r2SCAN run on Y6Pt13Ga4 in Im-3m finished: mean Bader effective charge Q_B of Y = 1.83 e, mean Bader effective charge Q_B of Pt = -1.03 e, mean Bader effective charge Q_B of Ga = 0.61 e
r2SCAN run on monoclinic Mn5Si in C2/m, #12 finished: mean Bader effective charge Q_B of Mn = 0.13 e, mean Bader effective charge Q_B of Si = -0.67 e